Calculated properties

GeBiSbTe₄, two-dimensional (2D) nanosheet by DFT (r2SCAN) -> electron affinity 4.19 eV
tetragonal Al₂SiSe [I4̄2d], (110) facet, 8.0 Å thick film by DFT (r2SCAN) -> electron affinity 4.22 eV
monoclinic HfSn₄SSe₉ [Cm], two-dimensional (2D) nanosheet, layer number N = 1 by rVV10 (remark: doubtful) -> electron affinity 5.76 eV
monoclinic Bi₃SbGa₂Te₉ [Cm], two-dimensional (2D) nanosheet, layer number N = 1 by optB88-vdW (remark: doubtful) -> electron affinity 4.74 eV
orthorhombic SnGe₂Se₂Te [Cmc2₁], (110) facet, 17.1 Å thick film by DFT-LDA -> electron affinity 3.95 eV
tetragonal CaMgBi [I4/mmm], (100) facet, 4.5 Å thick film by DFT (r2SCAN) -> electron affinity 3.23 eV
monoclinic Sr₂SnS₃ [C2/c], (001) facet, 15.9 Å thick film by r2SCAN+rVV10 -> electron affinity 1.50 eV
GaAlSeS [P-3m1], sheet, 2 layers by r2SCAN+D3(BJ) -> electron affinity 4.39 eV
tetragonal aluminum monoxycarbide [I4̄2d], (110) facet, 9.4 Å thick film by GAM -> electron affinity 3.68 eV
cubic elpasolite Cs₂KInCl₆, (110) facet, 7.7 Å thick film by DFT (PBEsol) -> electron affinity 2.94 eV
ZnPS₃, neutral vacant sulfur site (site 2 of 3) in a sheet, 30-atom host supercell by r2SCAN+D3(BJ)-ATM (remark: doubtful) -> electron affinity 3.69 eV
Rb2PdH4 [P42/mnm], (100) surface, 8.7 Å film by HISS -> electron affinity 1.12 eV
β-strontium cyanamide [R3̄m], (101̄0) facet, 3.4 Å thick film by DFT (r2SCAN) -> electron affinity 2.33 eV
rhombohedral calcium nitride hydride [R3̄m], (112̄0) facet, 3.5 Å thick film by BEEF-vdW -> electron affinity 1.91 eV
monoclinic strontium diphosphate [C2/m], (110) facet, 17.0 Å thick film by N12 -> electron affinity 1.31 eV
SrCaHgAs2 [Cmc21], (100) surface, 8.7 Å film by SG4 -> electron affinity 3.28 eV
Pb2SeTe [R3m], (11-20) surface, 4.3 Å film by hybrid DFT (HSE06) -> electron affinity 3.43 eV
Na2ZnPH [P21/m], (100) surface, 12.0 Å film by hybrid DFT (HSE06) -> electron affinity 0.92 eV
tetragonal K₂MnI₅ [I4mm], (100) facet, 8.3 Å thick film by DFT (PBEsol) -> electron affinity 5.00 eV
monoclinic SnPtS₂Se₂ [Cm], two-dimensional (2D) nanosheet, number of layers: 4 by r2SCAN+D3(BJ) (remark: doubtful) -> electron affinity 4.67 eV
ScBr3, Se substituting for Br in a sheet, 4.17% Se by sX-LDA -> electron affinity 5.91 eV
beta-Sr₂GeN₂, (110) facet, 9.7 Å thick film by N12-SX -> electron affinity 1.69 eV
PdRuF6 [R-3], (10-10) surface, 5.8 Å film by DFT (r2SCAN) -> electron affinity 7.00 eV
tetragonal ordered BeSn₀.₅Ge₀.₅P₂ [I4̄], (100) facet, 13.2 Å thick film by hybrid DFT (HSE06) (remark: doubtful: the cells may differ in a second way, such as a distortion that only some of them made, so their differences needn't come from the stated change) -> electron affinity 4.88 eV